Computed values

Within r²SCAN, the point defect Nb(V) (q = 0) (site 2 of 2) in V2TaNbO8 [Cmm2, No. 35] (periodic cell with 24 atoms) is found to have an avg. 1NN radial relaxation around the defect (+ outward, − inward) of -0.024 angstrom and a greatest distance moved by any host atom of 0.127 angstrom.
Within HISS, the (100) facet of Hf2Ni2Sn [P4_2/mnm, No. 136] (3.5 Å thick film) is found to have a work function φ of 3.9 eV.
Al3In2P2Sb3 [Imm2] was studied in SCAN+rVV10 (remark: doubtful: it includes the strain energy of another functional's geometry), where its excess enthalpy over a mechanical mixture of Imm2 In5P2Sb3 and Imm2 Al5P2Sb3 equals -5.259 meV per atom.
The point defect Ce(Gd) in GdCuO2 [P6_3/mmc, No. 194] (substituted fraction x = 1/8) was studied in HSE06, where its largest local spin magnetic moment μ_spin equals 6.838 μ_B.
Within r²SCAN, the point defect Mo(Hf) in Hf2S [P6_3/mmc, No. 194] (substituted fraction x = 1/16) is found to have a ΔE_sub of 2.1 eV.
Within BLYP, MgNi2Al [Fm-3m, No. 225] (remark: doubtful: it includes the strain energy of another functional's geometry) is found to have a ΔHf of -0.5 eV per atom.
Within r²SCAN, the (100) facet of AgCu3 [P4/nmm, No. 129] (4.1 Å thick film) is found to have a surface energy σ of 1.5 J/m2.
Within PBEsol, the (11-20) facet of Ca4Ag2InGa [R-3m, No. 166] (13.0 Å thick film) is found to have a surface energy σ of 0.7 J/m2.
Mg2AlGaS5 [C2/m, No. 12] was studied in r²SCAN+D3(BJ), where its ΔHf equals -1.4 eV per atom.
Experiment gives CdGeP2 (I-42d) a Debye temperature of 340 K (chalcopyrite, calorimetric, 0 K value, low-temperature specific heat). Within PBEsol, chalcopyrite CdGeP2 [I-42d] is found to have an elastic stiffness constant C44 of 49.74 GPa, a ν_VRH of 0.286, a longitudinal sound velocity vl (polycrystalline) of 5.191 km/s, a polycrystalline shear wave velocity of 2.840 km/s and an elastic Debye temperature θD of 335.6 K.
V2FePt6 [P-62m, No. 189] was studied in LDA (remark: not the ground state), where its electronic DOS in a window of about ±0.2 eV centered on the Fermi energy equals 0.806 states/eV per atom, its spin polarisation in the vicinity of the Fermi level equals -1.61 % and its largest local spin magnetic moment μ_spin equals 2.841 μ_B.
Within r²SCAN, B substituting for C (next to 5 Hf and 1 Mo) in Hf3MoC4 [P-1] (1 in 16) is found to have an electronic DOS in a window of about ±0.4 eV centered on the Fermi energy of 0.300 states/eV per atom.